Q: What does HSE06 give for In4AlSb2P3 (No. 8) (remark: doubtful: it includes the strain energy of another functional's geometry)?
A: The energy of mixing from In4AlSb5 and In4AlP5 in the Imm2 structure is 36.21 meV/atom.